Simulation summary

1. 21R-SiC (R3m), at 8 GPa: PBEsol theoretical bandgap 1.72 eV [experiment: SiC (21R, R3m) at ambient pressure: band gap = 2.86 eV (4.2 K, indirect, exciton gap (exciton binding energy not added))]
2. rhombohedral Cd₂STe (R3m), R3m chemical order, 12% hetero-pairs: HSE06 theoretical bandgap 0.75 eV
3. rhombohedral TiNb₂Ru₄Al (R3̄m), under biaxial strain of +2% in the (0001) plane, other dimensions fixed: PBEsol theoretical bandgap 0.00 eV
4. tetragonal Y₂AgCd (P4/mmm), +1.2% (001) biaxial strain: BLYP theoretical bandgap 0.00 eV
5. B2 RhAl: HSEsol theoretical bandgap 0.00 eV
6. In2Al2BP5 (Cm): GW (G0W0@r2SCAN) theoretical bandgap 1.50 eV
7. SrMoO3 (I4/mcm): PBEsol theoretical bandgap 0.00 eV
8. coesite (SiO₂), under uniaxial strain of -0.8% in the [001] direction: DD-RSH-CAM (remark: doubtful: a label or description may not fit the structure that was computed) theoretical bandgap 10.45 eV [experiment: unstrained SiO2 (phase not stated): band gap = 9.0 eV (indirect)]
9. cubic Ag₇Cd (Fm3̄m): HSE06 theoretical bandgap 0.00 eV
10. SrMgSn2Se4 (Cmmm): HSE06 theoretical bandgap 0.00 eV
11. tetragonal CS₂ (P4₂/mnm), external pressure of 4 GPa: r2SCAN-L theoretical bandgap 2.24 eV
12. tetragonal CaPbMo₂O₈ (I4̄): BEEF-vdW theoretical bandgap 3.04 eV
13. orthorhombic CClN (Imm2): GLLB-SC theoretical bandgap 8.60 eV
14. tetragonal ZrTi₂Zn₃ (P4/mmm): HSE06 theoretical bandgap 0.00 eV
15. monoclinic La₂ScInO₆ (C2/m): PBEsol0 theoretical bandgap 6.41 eV
16. tetragonal GaAl₄N₂As₃ (I4̄m2), external pressure of 12 GPa: HSE06 theoretical bandgap 0.16 eV